We ran DFT-LDA on MgCdSTe(112̄0) (R3m, no. 160) (thickness t = 8.6 Å) and found that its surface energy is 0.4 J/m2.
We ran GGA-PBEsol on Se replacing I (4-fold site) in CsI₃ (Pnma, no. 62) (1 out of 24) and found that its net spin moment of the cell is 0.999 μB and its largest spin moment on one atom is 0.203 μB.
We ran GGA-PBEsol on CuAg3Br4 (P-43m) and found that its electron effective mass is 0.13 m_e.
We ran PET-OMat-S (machine-learned potential) on the (111) surface of alpha′-Ag3In (Pm-3m) (9.6 Å film) and found that its surface energy is 0.6 J/m2.
We ran HSE06@PBE on Ga₂Al₃P₄As(010) (Cm, no. 8) (thickness t = 7.8 Å) and found that its electron affinity is 4.0 eV.
When chalcopyrite AgGaS₂(110) (I4̄2d, no. 122) (thickness t = 4.0 Å) is calculated with GGA-PBEsol, the theoretical band gap is 2.5 eV. Measurements on bulk AgGaS2 (chalcopyrite, I-42d) find a band gap of 2.64 eV.
When neutral interstitial Y in BiYO₂Te (I4mm, no. 107) (vs. pure elements, 25 atoms/cell) is calculated with PET-OMat-S (machine-learned potential), the formation energy is -0.6 eV.
When Ga₂NP(112̄0) (P3m1, no. 156) (thickness t = 7.1 Å) is calculated with RPBE, the theoretical smallest direct gap is 1.132 eV.
When a (110) film of FeRh (about 11 Å thick, with Mg for the outermost Fe) is calculated with GGA-PBE, the magnetic moment is 1.4 μB/atom.
We ran GGA-PBE on ordered RuGe₀.₅Si₀.₅ (P2₁, no. 4) and found that its lowest optical phonon at the zone centre (negative if imaginary) is 130.3 cm⁻¹.
When GeSi₂N₄(010) (P2₁/m, no. 11) (thickness t = 4.4 Å) is calculated with PET-MAD-S 1.6 (machine-learned potential), the surface energy is 2.8 J/m2.
When a two-dimensional (2D) nanosheet of GeBiSbTe₄ (R3m, no. 160) (1 monolayer) is calculated with HSE06@PBE (remark: doubtful), the electron affinity is 4.0 eV.
When Hf₆C₅ (C2/m, no. 12) is calculated with GGA-PBEsol (remark: doubtful: it includes the strain energy of another functional's geometry), the formation energy is -1.0 eV/atom.
When ScAg2Al (Fm-3m) is calculated with WC, the density of states within about 0.2 eV of the Fermi level is 0.392 states/eV per atom and the mean Fermi velocity is 6.102 10⁵ m/s.
We ran r2SCAN meta-GGA on SrCaMoWO₈ (I4̄, no. 82) (remark: doubtful: it includes the strain energy of another functional's geometry) and found that its energy of mixing from SrCaW2O8 and SrCaMo2O8 in the I-4 structure is -0.541 meV/atom.
When ordered GaP₀.₄As₀.₆(010) (Cm, no. 8) (thickness t = 3.9 Å) is calculated with PBEsol+D3 (remark: doubtful: it includes the strain energy of another functional's geometry), the surface energy is 0.8 J/m2.